First-principles data

| Compound | Functional | Remark | Result |
|---|---|---|---|
| interstitial Cr inside the layer in free-standing monolayer 2H-MoSe2 | dielectric-dependent range-separated hybrid r²SCAN | - | stable charge state at midgap Fermi level 0.00 e; highest stable charge state 2 e; smallest stable q (signed) -1 e |
| Pt adatom on a freestanding 2H-MoS<sub>2</sub> monolayer | rev-vdW-DF2 | - | stable charge state at midgap Fermi level 0.00 e |
| Sn-for-Se substitution in a freestanding 2H-phase WSe<sub>2</sub> monolayer | rev-vdW-DF2 | - | stable charge state at midgap Fermi level 0.00 e |
| Au adatom on a freestanding 2H-WS<sub>2</sub> monolayer | r²SCAN+rVV10 | - | stable charge state at midgap Fermi level 0.00 e |
| Ge-for-Te substitution in a freestanding 2H-phase MoTe<sub>2</sub> monolayer | r²SCAN+rVV10 | - | stable charge state at midgap Fermi level 0.00 e |
| S_O defect in a free-standing SnO monolayer | r²SCAN+rVV10 | a further charge may be stable | stable charge state at midgap Fermi level 0.00 e |
| B adatom on free-standing monolayer h-BN | HSE | - | stable charge state at midgap Fermi level 0.00 e; highest stable charge state 1 e; smallest stable q (signed) -1 e |
| freestanding 1T-ZrS<sub>2</sub> monolayer with one Zr vacancy | dielectric-dependent range-separated hybrid r²SCAN | - | stable charge state at midgap Fermi level 0.00 e; highest stable charge state 2 e; smallest stable q (signed) -2 e |
| gold ad-atom on a free-standing InSe sheet one layer thick | rev-vdW-DF2 | - | stable charge state at midgap Fermi level 1 e |
| tellurium ad-atom on a free-standing GaTe sheet one layer thick | rev-vdW-DF2 | - | stable charge state at midgap Fermi level 0.00 e |
| Al on Hf's site in free-standing monolayer 1T-HfS2 | rev-vdW-DF2 | - | stable charge state at midgap Fermi level -1 e |
| Te_S in free-standing monolayer 1T-SnS<sub>2</sub> | rev-vdW-DF2 | a further charge may be stable | stable charge state at midgap Fermi level 0.00 e |
| single Ni adatom on a freestanding 1T-SnSe<sub>2</sub> monolayer | dielectric-dependent range-separated hybrid r²SCAN | - | stable charge state at midgap Fermi level 1 e; highest stable charge state 1 e; smallest stable q (signed) 0.00 e |
| W adatom on the S side of free-standing monolayer Janus 2H-WSSe | dielectric-dependent range-separated hybrid r²SCAN | - | stable charge state at midgap Fermi level 0.00 e; highest stable charge state 1 e; smallest stable q (signed) -1 e |
| Br_Se defect in a free-standing GaSe monolayer | r²SCAN+rVV10 | - | stable charge state at midgap Fermi level 1 e |
| nickel ad-atom on a free-standing GaS sheet one layer thick | r²SCAN+rVV10 | - | stable charge state at midgap Fermi level 0.00 e |
| freestanding 1T-ZrSe<sub>2</sub> monolayer with one Se vacancy | HSE | - | stable charge state at midgap Fermi level 2 e; highest stable charge state 2 e; smallest stable q (signed) 0.00 e |
| Ir on Pt's site beside a vacancy of Se in free-standing monolayer 1T-PtSe2 | rev-vdW-DF2 | - | stable charge state at midgap Fermi level 0.00 e |
| vacancy of S in free-standing monolayer PdS2 (pentagonal) | r²SCAN+rVV10 | - | stable charge state at midgap Fermi level 0.00 e |